Simulation summary

Calculations on P substituting for S (next to 1 Hf and 2 Sn) in a sheet of HfSnS4 (12.5% P) with LDA (remark: doubtful) yield an electron affinity of 6.2 eV. Calculations on a (100)-oriented ordered Mg₀.₅Zn₀.₅Se surface (Pmn2₁) (6.1 Å film) with r2SCAN+D3(BJ) yield an electron affinity of 3.3 eV. Calculations on a (100)-oriented Ga₃Al₂N₂P₃ surface (I-4m2) (7.2 Å film) with PBEsol yield an electron affinity of 4.4 eV. Calculations on a 2D slab of TiMn₂S₆ with r²SCAN yield an electron affinity of 5.6 eV. With PBEsol, we obtain for a (100)-oriented NaLi₂AgI₄ surface (I-42m) (6.6 Å film) an electron affinity of 3.2 eV. With r²SCAN, we obtain for a (100)-oriented Al₅NP₃As surface (Imm2) (5.6 Å film) an electron affinity of 5.0 eV. With sX-LDA, we obtain for the (11-20) surface of CsHSe (R3m) (14.0 Å film) an electron affinity of 1.9 eV. Calculations on the (001) surface of RbO3 (P21/c) (11.2 Å film) with PBEsol yield an electron affinity of 3.4 eV. Calculations on the (110) surface of Cs2AgIrCl6 (Fm-3m) (14.2 Å film) with PBEsol yield an electron affinity of 5.2 eV. With r²SCAN, we obtain for the (10-10) surface of InGa3Al2N6 (P31m) (14.5 Å film) an electron affinity of 3.8 eV. Calculations on a (11-20)-oriented LaNiO₆I surface (P312) (10.4 Å film) with HSE06 yield an electron affinity of 5.1 eV. With HSEsol, we obtain for the (110) surface of BeCN2 (I-42d) (13.6 Å film) an electron affinity of 1.8 eV. Calculations on a (010)-oriented K₂W₂O₇ surface (P2₁/c) (13.7 Å film) with BEEF-vdW yield an electron affinity of 3.1 eV. Calculations on a (11-20)-oriented ordered Cd₀.₂₅Zn₀.₇₅S surface (R3m) (7.7 Å film) with HISS yield an electron affinity of 3.4 eV. With r2SCAN+D3(BJ), we obtain for a (100)-oriented K₂CdCl₄ surface (C2/m) (22.9 Å film) an electron affinity of 2.0 eV. With HISS, we obtain for a Si_As center (site 2 of 2) in a sheet of As₂O₃ (1 in 8) (remark: doubtful) an electron affinity of 2.3 eV. Calculations on a (11-20)-oriented SrPuO₄ surface (R-3m) (3.9 Å film) with LDA+U yield an electron affinity of 3.8 eV. Calculations on the (11-20) surface of Rb2NaIrCl6 (P-3m1) (10.5 Å film) with PBEsol yield an electron affinity of 3.6 eV. Calculations on a (010)-oriented Li₃SbO₄ surface (P2/c) (12.2 Å film) with PBEsol+D3(BJ) yield an electron affinity of 4.4 eV. Calculations on a 2D slab of ordered HfS₀.₅Se₁.₅ (Pmn2₁) (3 layers) with rVV10 (remark: doubtful) yield an electron affinity of 5.1 eV. With vdW-DF3-opt1, we obtain for the (100) surface of In2Ga2AlAs5 (I-4m2) (8.2 Å film) an electron affinity of 4.2 eV. Calculations on a (010)-oriented IrP₂ surface (P2₁/c) (11.6 Å film) with PBEsol yield an electron affinity of 5.1 eV. With PBEsol, we obtain for a (100)-oriented GeSc₂Te₄ surface (I-4m2) (8.7 Å film) an electron affinity of 4.2 eV. With r2SCAN+D3(BJ)+SOC, we obtain for a 2D slab of InBiS (C2/m) (5 layers) an electron affinity of 4.0 eV. With r²SCAN, we obtain for a (11-20)-oriented RbTlS surface (P3m1) (10.7 Å film) an electron affinity of 2.0 eV. With sX-LDA, we obtain for a (010)-oriented Cd₂HgSSe₂ surface (Cmc2₁) (7.4 Å film) an electron affinity of 4.6 eV. With HSE06, we obtain for a (010)-oriented HfSn₂GeO₈ surface (Cmmm) (10.0 Å film) an electron affinity of 5.2 eV. Calculations on a (100)-oriented ordered Sr₀.₅Ca₀.₅TiO₃ surface (I-42m) (10.8 Å film) with r²SCAN yield an electron affinity of 3.5 eV. Calculations on the (010) surface of LaVOSe2 (C2/m) (3.9 Å film) with HSE06 (remark: doubtful) yield an electron affinity of 4.1 eV. With PBEsol, we obtain for a (100) slab of Cs₂MoOF₅ (about 10 Å thick ({110} on the underlying cubic axes), with Cl for the outermost F) an electron affinity of 4.2 eV. With HISS, we obtain for the (100) surface of Mg2Cd3Se2Te3 (Imm2) (6.7 Å film) (remark: doubtful: the cells may differ in a second way, such as a distortion that only some of them made, so their differences needn't come from the stated change) an electron affinity of 3.5 eV. Calculations on a (10-10)-oriented LiLaAg₂P₂ surface (P-3m1) (3.7 Å film) with HSE06 yield an electron affinity of 3.6 eV.